α-cristobalite SiO2(101) surface with 4.9 single silanol groups per nm², gain peak (mostly the O-H stretch of hydrogen-bonded OH bonded to Si) in the infrared difference spectrum (after less before, reacting groups only, field normal to the surface, 20 cm-1 line width) of the step O-MoCl3(OH)* + H2O → O-MoCl2(OH)2* + HCl (earlier: MoCl5 binds at O-H and loses Cl as HCl, then H2O replaces the grafted group's Cl with OH, releasing HCl), 1.6 nm² surface cell by r²SCAN+rVV10 (remark: not checked against measurements; the product may have lower forms) => infrared intensity gained (per cell, as that of one line of the same height) 170 km/mol
clean, 2×1-reconstructed (001) face of silicon, band of the bend of SiH bonded to Ge and two Si (2 modes per cell) at the reacting site after the step SiHCl3(g) → SiCl3* + H* (at the two atoms of one dimer (bare Si and bare Ge)), 2.4 nm² surface cell by rev-vdW-DF2 (remark: the product may have lower forms) => harmonic wavenumber (intensity-weighted mean) 589 cm-1
h-BN, O–Mg defect pair (O_N–Mg_B), at the measured lattice, charge +1, spin 1/2, about Cs symmetry, nucleus: B with 3 N at 1.43 to 1.47 Å, 1.43 Å from the atom with the most spin, mean of 2 alike by HSE (remark: in a test radical the isotropic part was over 25% off the all-electron value) => principal ¹¹B hyperfine value (smallest in size) -5.64 MHz, principal ¹¹B hyperfine value (middle in size) 6.60 MHz, principal ¹¹B hyperfine value (largest in size) -8.00 MHz, core-polarization part of the isotropic ¹¹B hyperfine coupling -0.52 MHz
the reaction SiHI2* → SiI2* + H* on Ru/Si-terminated CsCl-type RuSi(110) precovered with 10.3 Si per nm², 0.97 nm² cell by r²SCAN+rVV10//rev-vdW-DF2 (remark: not checked against measurements) => reaction energy (each species adsorbed separately) -0.87 eV
In-Ga-O in the amorphous phase (In:Ga at. ratio 1:2), O atom (bonded to 1 In and 2 Ga; 3.81 Å from the defect) at interstitial H (charge +1; as a hydroxyl; nearest metals Ga at 2.4 Å, Ga at 2.5 Å, In at 2.6 Å, Ga at 2.9 Å and In at 3.3 Å) by r²SCAN (remark: not checked against measurements; a learned potential made the glass; includes a lasting rearrangement of the glass; without the cell's charged background, about 0.2 eV higher per unit of positive charge; with the core hole its sign may differ) => initial-state O 1s binding-energy shift (relative to its element's mean in the defect-free film) -0.01 eV, initial-state O 1s binding-energy shift (relative to the same atom without the defect) 0.46 eV
beta-Ga2O3 (C2/m), C on O's site next to Fe on Ga's site, charge +1, spin 2, on the Ga site with 6 O at a mean 2.00 Å and the O site with 3 Ga at a mean 1.87 Å, about Cs symmetry, nucleus: Fe with 5 O at 1.93 to 2.10 Å and 1 C at 2.09 Å, part of the defect and with the most spin by HSE (remark: may be spin-contaminated) => net spin on the atom (in its Voronoi cell) 4.020 electrons, net s spin on the atom (in its PAW sphere) 0.004 electrons, net p spin on the atom (in its PAW sphere) 0.003 electrons, net d spin on the atom (in its PAW sphere) 3.969 electrons
amorphous indium gallium zinc oxide with an atomic ratio of In:Ga:Zn = 1:3:6, O atom (bonded to 1 In and 2 Ga at 1.84 to 2.14 Å), sample 6, generated by quenching, no defect introduced by LAK on r²SCAN geometries (remark: such values missed their lab check; a learned potential made the glass) => quadrupole coupling C_Q of ¹⁷O 4.84 MHz
decomposition of surface-bound HCN to surface-bound CH and N on Si-terminated NbSi2(10-12) bearing an N precoverage of 2.0 per nm², supercell area of 1.53 nm² by harmonic transition-state theory on RPBE//rev-vdW-DF2 (remark: the surface itself rearranges; the search may have missed a lower arrangement of the layer) => log10 of the forward rate constant in s⁻¹ (200 °C) 3.2, log10 of the forward rate constant in s⁻¹ (300 °C) 4.9, log10 of the forward rate constant in s⁻¹ (400 °C) 6.2, log10 of the backward rate constant in s⁻¹ (300 °C, per site at unit coverages) -1.9
short-circuited Mo(110)/wurtzite Al0.67Sc0.33N(0001)/Mo(110) capacitor, 8 cation planes thick, ordered alloy with zigzag chains of the rarer cation, bcc Mo strained to fit the film, abrupt single-domain model, with 1/3 N removed and 1/3 O added for each outermost cation at its top interface, polarized toward the top interface, at the interface that the polarization points toward by r²SCAN+rVV10 (remark: not checked against measurements) => distance from the film's outermost cations to the electrode's first plane 2.52 Å, buckling of the electrode's first plane 0.30 Å, Bader charge of the nearer half of the electrode -3.57 e/nm², mean Bader charge of the film's outermost N -2.21 e, mean Bader charge of the film's outermost O -1.68 e, greatest height of the film's N beyond its outermost cations -0.51 Å
gaseous Mo(O)H, name: hydridooxomolybdenum by binary-encounter-Bethe (BEB) theory on G0W0 levels//ωB97X-D3(BJ) (remark: not checked against measurements) => total electron-impact ionization cross section at 10 eV 0.244 Å², total electron-impact ionization cross section at 12 eV 0.758 Å², total electron-impact ionization cross section at 15 eV 1.87 Å², total electron-impact ionization cross section at 20 eV 3.63 Å², total electron-impact ionization cross section at 30 eV 5.71 Å², total electron-impact ionization cross section at 50 eV 7.24 Å²
amorphous indium gallium zinc oxide with an atomic ratio of In:Ga:Zn = 4:1:1, O atom (bonded to 2 In and 1 Ga; to 3 In and 1 Ga without the defect; 2.90 Å from the defect) at an O vacancy holding one H (charge +1; as H on metal; the missing O was bonded to 3 In; nearest metals In at 2.1 Å, In at 2.2 Å, In at 2.2 Å, In at 3.0 Å and In at 3.5 Å) by LAK on r²SCAN geometries (remark: such values missed their lab check; a learned potential made the glass; the sign means little, as η is near 1) => quadrupole coupling C_Q of ¹⁷O -3.14 MHz
Ga-Zn-O in the amorphous phase (Ga:Zn at. ratio 1:1), O atom (bonded to 2 Ga and 2 Zn at 1.92 to 2.14 Å) (the higher in coupling of 2 such), sample 4, generated by quenching, no defect introduced by LAK on r²SCAN geometries (remark: such values missed their lab check; a learned potential made the glass) => quadrupole coupling C_Q of ¹⁷O 3.03 MHz
*Al(CH3)2Cl → *Al(CH3)Cl + *CH3 on NiAl(110) (Al/Ni-terminated, Ni precoverage 22.4 nm⁻²), supercell area of 0.94 nm² by optB88-vdW//rev-vdW-DF2 (remark: the same calculation in rev-vdW-DF2 missed its lab check on clean surfaces' barriers; the surface itself rearranges; the program warned about an electronic state; the layer rearranges into a higher form than its reference, and a lower one may exist) => activation barrier from the adsorbed reactant 0.25 eV
Nb_6/GaN(10-10) (clean surface), most stable configuration found, no reaction with the surface by HSE06+D3(BJ)//r²SCAN+rVV10 (remark: the same calculation in r2SCAN+rVV10 missed its lab check; the intact adatom is only metastable; a larger cell may hold a lower, longer shape; rests on an intact structure that is metastable against reacting with the surface; the program warned about an electronic state; the flat form isn't level) => binding energy per atom against isolated adatoms (positive if bound) 0.67 eV
In-Ga-O in the amorphous phase (In:Ga at. ratio 1:5), Ga atom (bonded to 4 O; 2.69 Å from the defect) at an O vacancy with two H 4.2 and 7.2 Å away (charge +2; as one H on metal and a hydroxyl; the missing O was bonded to 3 Ga; the metals nearest to the vacant site are Ga at 1.9 Å, Ga at 2.2 Å, Ga at 2.3 Å, Ga at 3.0 Å and Ga at 3.0 Å) by r²SCAN (remark: not checked against measurements; a learned potential made the glass; without the cell's charged background, about 0.2 eV higher per unit of positive charge; with the core hole its sign may differ) => initial-state Ga 1s binding-energy shift (relative to its element's mean in the defect-free film) -0.18 eV, initial-state Ga 1s binding-energy shift (relative to the same atom without the defect) -0.36 eV
4H-SiC, substitutional vanadium impurity at the Si site next to a substitutional Cl impurity at the C site, 4H polytype, charge +2, spin 1, on the quasi-cubic site of C and the quasi-cubic site of Si, about C3v symmetry, nucleus: Si with 4 C at 1.89 to 1.96 Å, 4.37 Å from the atom with the most spin by PBEsol on HSE06 geometries (remark: the isotropic part lacks core polarization) => isotropic ²⁹Si hyperfine coupling a 1.73 MHz, axial ²⁹Si hyperfine coupling b (A∥ = a + 2b) 0.25 MHz